Computed values

According to SevenNet-0 (machine-learned potential), SeTe<sub>3</sub>Zn<sub>4</sub> (space group P4/mmm, No. 123) has a lowest zone-center optical phonon frequency (negative if imaginary) of -104.7 cm-1.
According to DFT (PBEsol), C<sub>3</sub>MoN<sub>3</sub>Ti<sub>5</sub> (space group P3m1, No. 156) has a lowest zone-center optical phonon frequency (negative if imaginary) of 109.4 cm-1.
At the DFT (PBEsol) level, AsIn<sub>4</sub>N<sub>2</sub>P (space group I-42m, No. 121) shows a lowest zone-center optical phonon frequency (negative if imaginary) of 75.48 cm-1.
At the DFT (PBEsol) level, Rb<sub>2</sub>AuH<sub>5</sub> (rubidium gold hydride) (space group I4mm, No. 107) (biaxial ε<sub>∥</sub> = +1.2%, (001) plane) shows a lowest zone-center optical phonon frequency (negative if imaginary) of 60.34 cm-1.
According to DFT (PBEsol), NaTlZnS<sub>2</sub> (sodium thallium zinc sulfide) (space group C2/m, No. 12) has a lowest zone-center optical phonon frequency (negative if imaginary) of 30.96 cm-1, a mean high-frequency relative permittivity of 6.299 and a directionally averaged long-wavelength refractive index of 2.510.
At the r²SCAN+D3(BJ) level, In3GaSe2S2 (space group R3m) (at 6 GPa) shows a lowest zone-center optical phonon frequency (negative if imaginary) of 36.94 cm-1.
At the r2SCAN meta-GGA level, NiPt5Fe2 (space group I4/mmm) shows a lowest zone-center optical phonon frequency (negative if imaginary) of 58.79 cm-1.
According to DFT (PBEsol), Ga2GeO5 (space group Cmcm) has a lowest zone-center optical phonon frequency (negative if imaginary) of 101.3 cm-1, an average lattice thermal conductivity at 300 K of 4.996 W m-1 K-1 and a directionally averaged lattice thermal conductivity at 300 K without isotope scattering of 5.011 W m-1 K-1.